Calculations on the reactant complex of the gas-phase abstraction Ni(EtCp)2 + F → Ni(cyclo[C(CHCH3)CHCHCHCH])(EtCp) + HF (doublet) with r²SCAN-D4//ωB97X-D3(BJ) (remark: not checked against measurements) yield an enthalpy change from the free reactants at 298 K of -255.5 kJ/mol.
With PBEsol ΔSCF on r²SCAN+rVV10 geometries, we obtain for an F atom (bonded to Ge of the surface) of reacted NF3 (split into FN (on Ge and Si), F (on Si) and F (on Ge)) on adsorbate-free (100) surface of Si0.5Ge0.5 with p(2×2)-ordered tilted dimers (surface coverage 0.82 nm⁻²) (remark: one random arrangement of the alloy; other products may be lower) an EB(F 1s) (adsorbate-free surface E_vac = 0, calibrated to one experimental line) of 689.15 eV.
With HSE06, we obtain for the C_Si-S_C complex in 4H-carborundum (4H polytype, charge +1, spin 1/2, on the hexagonal site of C and the quasi-cubic site of Si, about Cs symmetry, nucleus: Si with 4 C at 1.87 to 1.90 Å, 2.63 Å from the atom with the most spin) a spin density integrated over the atom's Voronoi cell of 0.029 electrons, a s-projected spin magnetization within the atom's PAW sphere of 0.004 electrons, a spin-up minus spin-down p occupation in the atom's PAW sphere of 0.004 electrons and a d-projected spin magnetization within the atom's PAW sphere of 0.007 electrons.
Calculations on Pt_Ti in rutile titania [P4_2/mnm, No. 136] (μ_tot(q = +1) = 1 μB, μ_tot(q = 0) = 0 μB) with DD-r²SCAN (remark: depends on the cell's size; such values missed their lab check) yield an E(q = +1, Req of q = 0) − E(q = +1, Req of q = +1) of 0.65 eV, a mean number of phonons emitted (Huang–Rhys factor) on relaxing in charge state +1 from the charge 0 geometry of 17, an effective harmonic phonon energy of the q = +1 potential energy curve in the +1/0 configuration coordinate diagram of 28 meV, an E(q = 0, Req of q = +1) − E(q = 0, Req of q = 0) of 0.88 eV, a mean number of phonons emitted (Huang–Rhys factor) on relaxing in charge state 0 from the charge +1 geometry of 23 and an effective harmonic phonon energy of the q = 0 potential energy curve in the +1/0 configuration coordinate diagram of 31 meV.
With r²SCAN-D4/SMD//B3LYP-D4, we obtain for H3PO4-induced Si–N bond scission at the Si(NH2)2-NH unit of the silicon nitride model ring Si(NH2)2NH(SiH2NH)3 in water (3 additional explicit H₂O, etchant at 1 mol L⁻¹, associative reaction path) (remark: this method missed its lab check; the change with temperature is unreliable; ωB97M-V's Si-N barriers are far below those from measured etch rates) a log10 k (Eyring, per bond, k in s⁻¹, 80 °C, 1 M etchant) of 7.5 and a log10 k (Eyring, per bond, k in s⁻¹, 160 °C, 1 M etchant) of 7.7.
With PBE0-D3(BJ) on r²SCAN+rVV10 geometries, we obtain for the reaction La-O + HF → La-F + H-O of one molecule with one La-O bond in amorphous La2Hf2O7 (at one 2.39 Å bond picked for a low transition state, with the attacked La bonded to 8 O, and the leaving O to 1 Hf and 2 La at angles of 100° and 115° to the bond) (remark: a learned potential made the glass) a calculated Eg(Γ) before the molecule arrives of 5.87 eV.
With r²SCAN+rVV10, we obtain for polar orthorhombic (Pca21) HfO2 with uncompensated vacancies on 3.12% of the O sites ((001) film at -2% biaxial strain, Hf32O62 cell, uniform polarization reversal with oxygen crossing the cation planes, through Pbcm) a transition-state volume per cation of 31.62 Å3 and a calculated energy band gap (at the transition state) of 2.11 eV.
Calculations on an In atom (bonded to 4 O; 3.29 Å from the defect) at an O vacancy holding one H (charge +1; as H on metal; the missing O was bonded to 1 In, 2 Ga and 1 Zn; nearest metals Ga at 1.9 Å, In at 2.4 Å, Zn at 2.5 Å, Ga at 2.6 Å and Ga at 3.5 Å) in In-Ga-Zn oxide (amorphous, 3:2:1 metal atomic ratio) with r²SCAN (remark: such values missed their lab check, which had only other elements; a learned potential made the glass) yield a ¹¹⁵In NMR quadrupolar coupling parameter C_Q of 287 MHz and an electric-field-gradient (EFG) asymmetry η of 0.35.
Calculations on Pt_Al in wurtzite aluminium nitride (μ_tot(q = -1) = 2 μB, μ_tot(q = -2) = 1 μB) with r²SCAN (remark: this method missed its lab check) yield a double acceptor level (−1/−2) above Ev of 3.08 eV and a double acceptor level (−1/−2) below Ec of 1.83 eV.
With ωB97M-V//ωB97X-D3(BJ), we obtain for the gas-phase dissociation V(NCO)4⁺ → V(NCO)3⁺ + NCO (remark: not checked against measurements) a reaction energy for dissociation at 0 K of 3.04 eV.
With RPBE//r²SCAN+rVV10, we obtain for the reaction HCl(g) → Cl(surface) + 1/2 H2(g) on Cl/Ru(10-10) with 4.4 Cl atoms nm⁻² adsorbed on the originally clean surface (periodic surface cell, 0.92 nm² in area) (remark: r2SCAN+rVV10 missed its lab check; its electronic state is in doubt; r2SCAN+rVV10's magnetism here may be an artefact) an average reaction energy from zero to this coverage of -1.32 eV.
With harmonic transition-state theory on rev-vdW-DF2, we obtain for the reaction SiH3CH3* → CH3* + SiH3* on Si-terminated NiSi2(111) precovered with 9.5 Cl per nm² (1.15 nm² cell) (remark: this method missed its lab check on clean surfaces' barriers; the surface itself rearranges; the layer rearranges into a higher form than its reference, and a lower one may exist; the barrier may be too high, as the path starts above the reactants' lowest state) a log₁₀(k_−1/s⁻¹), reverse step, per site with θ = 1 for each reacting adsorbate, T = 300 °C of -3.7.
Calculations on the germanium (111) surface, fully chlorine-terminated with one Cl per top Ge atom, after adsorbing 3.2 Cl per nm² (periodic surface cell, 1.25 nm² in area) with rev-vdW-DF2//r²SCAN+rVV10 (remark: a rebuilt layer, which a real surface needn't reach; r2SCAN+rVV10 missed its lab check on level shifts) yield a vacuum-level shift ΔE_vac from the unmodified surface, with the slab-interior potential as reference of 0.27 eV.
With r²SCAN+rVV10, we obtain for the reaction B-N + HBr → B-Br + H-N of one molecule with one B-N bond in amorphous BN with sp² bonding (at the top of the reaction barrier for one typical 1.44 Å bond, first shell of the attacked B: 3 N, of the leaving N: 3 B at 110° and 119° to the bond) (remark: the glass is a bond-switching model; the highest of 3 saddles) a Bader charge on the attacked B atom of 2.26 e, a partial charge (Bader) on the leaving N of -2.15 e, a net Bader charge on the reacting molecule's Br of -0.35 e and a Bader charge of the transferred hydrogen of 0.31 e.
Calculations on the N_O-Si_Al complex in rhombohedral lanthanum aluminum oxide (most stable geometry for each charge state) with HSE06 (remark: rough, as the host's stress is far from linear; not checked against measurements) yield a P_min (q = +4, EF at VBM), lowest principal value of the elastic dipole tensor Pij (P > 0 for expansion) of 6.8 eV, a P2 (principal elastic dipole components ordered P1 ≤ P2 ≤ P3, positive = expansive), q = +4, EF = E_VBM of 17.2 eV and an elastic dipole tensor, max. principal value (q = +4, EF at VBM, > 0 for expansion) of 33.1 eV.
With HSE06, we obtain for N_O near the a-Al2O3/a-InGa3Zn2O8 interface (mixed Ga/In/Zn coordination (1/2/1), 6.3 Å inside a-InGa3Zn2O8 from interface 1) (remark: one site in one model; its depth differs with its charge) a total spin magnetic moment (q = +2) of 1 μ_B, a d_min of the N atom (bond to O, q = +2) of 1.328 Å, an intrinsic atomic orbital (IAO) partial charge of N in charge state +2 of -0.46 e and a largest Hirshfeld atomic magnetic moment, on N, in charge state +2 of 0.58 μ_B.
Calculations on Zn2SnO4 (P4122) with In replacing 6.25% of the Zn atoms, i.e. 1.5×10²¹ In atoms per cm³ (periodic array of neutral dopants, site beside 6 O, at the undoped r2SCAN lattice, a competing form, moved to the site beside 4 O, site symmetry 2) with r²SCAN (remark: not checked against measurements) yield a ΔE relative to the preferred form with site symmetry 2 of 0.04 eV, an average In nearest-neighbor distance of 2.065 Å, a smallest interatomic separation between In and its nearest neighbors (NN) of 2.051 Å, a length of the longest bond between indium and its nearest neighbours of 2.079 Å and an In displacement from the substitutional site of 0.00 Å.
Calculations on a surface Ta atom (bonded to 10 Ta, and to F of the adsorbate; 0.1 Å above the adsorbate-free surface's top heavy atom; one of 2 alike) beside reacted HF (split into F (on Ta) and H (on Ta)) on bare Ta(110) (coverage 0.81 per nm²) with r²SCAN ΔSCF on r²SCAN+rVV10 geometries (remark: its lab check passed, but had no case like this; other products may be lower) yield a Ta 4f7/2 BE (vs. EF, one-point calibration to experiment) of 22.22 eV, a tantalum 4f7/2 core-electron binding energy shift (ΔCEBE) from the same level in the substrate of 0.66 eV, an initial-state part of BE(Ta 4f7/2) − BE(substrate Ta 4f7/2) of 0.80 eV and a final-state contribution to the Ta 4f7/2 core-level shift relative to the substrate peak of -0.14 eV.
With HSE06, we obtain for a vacant O site near the interface of orthorhombic-phase HfO2(100) on amorphous SiO2 (o-HfO2, d = 5.8 Å from interface 1, 3 Hf neighbours) (remark: one site in one model; this method missed its lab check) a defect effective U parameter centered on charge state +1 of 0.43 eV, a defect effective U parameter centered on charge state 0 of 1.22 eV and a defect effective U parameter centered on charge state -1 of 0.01 eV.
Calculations on V_Ru^{×} in RuAl (ruthenium monoaluminide) [Pm-3m, No. 221] (chemical-potential range limited by precipitation of the pure elements or by vacancies forming spontaneously, without other compounds as competing phases) with RPBE on r²SCAN geometries (remark: not checked against measurements) yield a Ru-rich formation energy of 1.62 eV and an Al-rich formation energy of 0.35 eV.
With DD-PBE0 on HSE06 geometries, we obtain for the F_O-Ti_Hf complex in monoclinic hafnium dioxide [P2_1/c, No. 14] (charge 0, spin 1/2, on the O site with 3 Hf at a mean 2.08 Å, about C1 symmetry, nucleus: Hf with 7 O at 2.05 to 2.26 Å, 3.57 Å from the atom with the most spin) (remark: hardly checked against measurements for such a metal; the isotropic part lacks core polarization) a Hf-177 isotropic HFCC of 3.68 MHz and a ¹⁷⁷Hf anisotropic hyperfine parameter b (A∥ = a + 2b) of 0.19 MHz.
Calculations on the gas-phase dissociation SbCl2(OiPr) → SbCl(OiPr) + Cl with PBE0-D3(BJ)//ωB97X-D3(BJ) (remark: not checked against measurements) yield a ΔE_diss(0 K) of 3.55 eV.
With transition-state theory on HSE06-D3(BJ)//r²SCAN+rVV10, we obtain for the ligand transfer O* + COCl2 → O-COCl* + Cl*, which hands Cl to a top Al atom (originally bonded to 3 O) on clean amorphous Al2O3 surface (periodic surface cell, 1.11 nm² in area) (remark: not checked against measurements; a higher saddle may lie on the way; one patch of a glass that a learned potential made; the ligand ends on another atom; the saddle covers only a later part of the step) a common logarithm of the elementary-step rate constant in s⁻¹ at 150 °C, referenced to the adsorbed state of 5.5, a common logarithm of the elementary-step rate constant in s⁻¹ at 250 °C, referenced to the adsorbed state of 6.9 and a common logarithm of the elementary-step rate constant in s⁻¹ at 350 °C, referenced to the adsorbed state of 7.8.
Calculations on the band of the bend of OH bonded to Si (mixed with the Si-O stretch of OH bonded to Si; motion of the slab's own bonds; the higher in wavenumber of 2 such; one mode per cell) at the reacting site before the step O-MoOCl3* + H → O-MoOCl2* + HCl (earlier: MoOCl4 binds at O-H and loses Cl as HCl) on α-cristobalite SiO2(101) with 4.9 single silanols per nm² (1.6 nm² cell) with PBEsol (remark: such values missed their lab check in r2SCAN+rVV10) yield a wave number (harmonic) of 987 1/cm.
Calculations on a C atom (in C2H5Zn; bonded to 3 H and C) of the adsorbed product of the step ZnEt2 → ZnEt* + Et* on uncovered (100) face of copper (surface coverage 0.99 nm⁻²) with r²SCAN+rVV10 (remark: the product may have lower forms) yield a shortest C-H bond distance of 1.09 Å, a d_max(C–H) of 1.10 Å, a C–C bond length of 1.53 Å and a vertical position with respect to the top non-H surface atom prior to adsorption of 3.9 Å.
With PBEsol on r²SCAN+rVV10 geometries, we obtain for a ferroelectric o-phase (Pca21) HfO2 (001) layer between two grounded Pd (111) contacts (8 cation layers thick, fcc Pd strained to match the film, abrupt interfaces, single domain, polarization referenced to cubic fluorite) (remark: not checked against measurements; the electrode is strained by up to 5.3%; an electrode reconstructed) an Ez in the film (+z along the out-of-plane polarization) of 4.1 MV/cm.
With r²SCAN with HSE06 band edges, we obtain for Er_Ga in cubic gallium(III) phosphide (under the most favourable growth conditions for the dopant, Δμ_Er = -2.61 eV and Δμ_Ga = 0 eV relative to the elemental phases) (remark: the guest's 4f shell is frozen; not checked against measurements) a defect formation energy at the valence band maximum (q = +2) of 2.95 eV, a defect formation energy at the valence band maximum (q = 0) of 2.40 eV and a formation energy with the Fermi level at midgap of 2.40 eV.
Calculations on an O atom (neighbours In at 2.15 Å (which has 6 O), In at 2.16 Å (5 O), In at 2.18 Å (6 O), In at 2.31 Å (5 O); 2.44 Å from the defect) at an O vacancy holding one H (charge +1; as H on metal; the missing O was bonded to 4 In; nearest metals In at 2.1 Å, In at 2.2 Å, In at 2.2 Å, In at 2.4 Å and In at 3.8 Å) in In-Zn-O in the amorphous phase (In:Zn at. ratio 5:1) with r²SCAN (remark: not checked against measurements; a learned potential made the glass; includes a lasting rearrangement of the glass; without the cell's charged background, about 0.2 eV higher per unit of positive charge; with the core hole its sign may differ) yield an initial-state contribution to the O 1s binding energy shift from the average over O atoms in the defect-free film of 0.45 eV and a ΔEB(O 1s, initial state) with respect to the same site in the defect-free cell of 0.24 eV.
Calculations on an O atom (bonded to 2 Ga and 1 Zn; 2.91 Å from the defect) at an O vacancy (charge 0; the missing O was bonded to 1 Ga and 2 Zn; nearest metals Ga at 1.5 Å, Zn at 1.5 Å, Zn at 1.8 Å, Ga at 3.1 Å and Zn at 3.2 Å) in Ga-Zn-O in the amorphous phase (Ga:Zn at. ratio 1:5) with r²SCAN (remark: such values missed their lab check; a learned potential made the glass) yield a ¹⁷O NMR quadrupolar coupling parameter C_Q of 4.05 MHz and an electric-field-gradient (EFG) asymmetry η of 0.88.
With r²SCAN, we obtain for a Ga atom (bonded to 4 O; 3.04 Å from the defect) at interstitial H (charge -1; as H on metal; nearest metals Ga at 1.6 Å, Zn at 1.9 Å, Ga at 3.0 Å, Ga at 3.3 Å and Ga at 3.6 Å) in Ga-Zn-O in the amorphous phase (Ga:Zn at. ratio 2:1) (remark: not checked against measurements; a learned potential made the glass; usually not the lowest form at this charge; includes a lasting rearrangement of the glass; without the cell's charged background, about 0.2 eV higher per unit of positive charge; with the core hole its sign may differ) an initial-state contribution to the Ga 1s binding energy shift from the average over Ga atoms in the defect-free film of -0.25 eV and a ΔEB(Ga 1s, initial state) with respect to the same site in the defect-free cell of 0.01 eV.
Calculations on a surface O atom (bonded to H and Zn, and to In of the adsorbate; donating an H bond to O; 0.5 Å above the adsorbate-free surface's top heavy atom) beside the adsorbed product of the step O-H* + InEt3 → O-InEt2* + C2H6 on hydroxylated wurtzite ZnO(0001), with 5.6 bridging OH per nm² (coverage 0.92 per nm²) with HSE06 ΔSCF on r²SCAN+rVV10 geometries (remark: its lab check passed, but had no case like this; the slab has an unscreened polarization field; the slab's own field lowers the top's lines by roughly 0.2 eV against the substrate's; the product may have lower forms) yield an EB(O 1s) (adsorbate-free surface E_vac = 0, calibrated to one experimental line) of 534.05 eV and an oxygen 1s core-electron binding energy shift (ΔCEBE) from the same level in the substrate of 0.93 eV.
Calculations on Sc_Ta in Ta2C (ditantalum carbide) [P-3m1, No. 164] (chemical-potential range limited by precipitation of the pure elements or by vacancies forming spontaneously, without other compounds as competing phases) with RPBE on r²SCAN geometries (remark: not checked against measurements) yield a dissolution energy of Sc from bulk Sc (Ta-rich) of 0.55 eV and a dissolution energy of Sc from bulk Sc (C-rich) of -0.44 eV.